DFT results

* trigonal Zr3SSe4Te (P3m1, No. 156), neutral tellurium-on-selenium antisite defect (Te(Se)) (site 3 of 4), 36-atom host supercell: rVV10 density of states within about 0.4 eV of the Fermi level 0.203 states/eV per atom
* tetragonal ordered Ta0.5Nb0.5W3 (P4/mmm, No. 123), neutral tantalum-on-niobium antisite defect (Ta(Nb)), 32-atom host supercell: DFT-PBEsol density of states within about 0.4 eV of the Fermi level 0.405 states/eV per atom
* rhombohedral Co3Al3Si (R-3m, No. 166): DFT (LDA) density of states within about 0.4 eV of the Fermi level 0.618 states/eV per atom, largest spin moment on one atom 0.002 μB
* tetragonal Y3TiGa12 (P4/mmm, No. 123): DFT-HSE06 density of states within about 0.4 eV of the Fermi level 0.351 states/eV per atom
* orthorhombic HfCoGe (Pnma, No. 62): DFT (LDA) density of states within about 0.4 eV of the Fermi level 0.696 states/eV per atom
* tetragonal Y3Al2 (P4/mbm, No. 127), neutral aluminum-site vacancy (V(Al)), 30-atom host supercell: BEEF-vdW density of states within about 0.4 eV of the Fermi level 1.248 states/eV per atom
* hexagonal YPt2Ge (P6_3/mmc, No. 194), aluminum replacing platinum (Al(Pt)), 1-in-16 replacement: DFT-r2SCAN density of states within about 0.4 eV of the Fermi level 0.383 states/eV per atom
* orthorhombic ordered CaNi2P0.5As1.5 (C222, No. 21), silicon replacing arsenic (Si(As)) (4-fold site), 1-in-9 replacement: DFT-r2SCAN density of states within about 0.4 eV of the Fermi level 0.547 states/eV per atom
* monoclinic WTi7Si5Ge3 (Pm, No. 6), neutral silicon-site vacancy (V(Si)) (site 2 of 5), 32-atom host supercell: HISS density of states within about 0.4 eV of the Fermi level 0.414 states/eV per atom
* NbWS4 (R3m): HISS density of states within about 0.4 eV of the Fermi level 0.304 states/eV per atom
* hexagonal LaNiSb (P6_3/mmc, No. 194), bismuth replacing antimony (Bi(Sb)), 1-in-8 replacement: r2SCAN+SOC density of states within about 0.4 eV of the Fermi level 0.511 states/eV per atom
* tetragonal Sr2Pt4Ga3Sn (P-4m2, No. 115), cadmium replacing tin (Cd(Sn)), 1-in-4 replacement: DFT-r2SCAN density of states within about 0.4 eV of the Fermi level 0.457 states/eV per atom
* Ca3Ir2Ga (R-3c): DFT-PBEsol density of states within about 0.4 eV of the Fermi level 0.493 states/eV per atom
* tetragonal NdBi2O4I (P4/mmm, No. 123), cerium replacing neodymium (Ce(Nd)), 1-in-4 replacement: DFT-PBEsol density of states within about 0.4 eV of the Fermi level 0.771 states/eV per atom, spin polarisation near the Fermi level 78.41 %, net spin moment of the cell 9.584 μB, largest spin moment on one atom 2.936 μB
* hexagonal LaAlGe (lanthanum aluminum germanide) (P6_3/mmc, No. 194), hafnium replacing lanthanum (Hf(La)) (site 1 of 2), 1-in-12 replacement: DFT-HSE06 density of states within about 0.4 eV of the Fermi level 0.311 states/eV per atom
* orthorhombic Ti2NbCo (Cmmm, No. 65): DFT-PBEsol density of states within about 0.4 eV of the Fermi level 1.027 states/eV per atom, shear modulus (Hill average) 42.66 GPa, Young's modulus (Hill average) 117.8 GPa, Poisson's ratio (Hill average) 0.381, longitudinal speed of sound in a polycrystal 5.636 km/s, transverse speed of sound in a polycrystal 2.475 km/s